Computed values

Compound; Case; Method; CQ(⁶⁹Ga) [MHz]; Spin density integrated over the atom's Voronoi cell [electrons]
GaN; Ni interstitial (Ni_i), charge +2, spin 1, about C3v symmetry, nucleus: Ga with 4 N at 1.93 to 2.01 Å, 4.07 Å from the atom with the most spin, mean of 3 alike; PBEsol on HSE06 geometries; 22.4; 0.019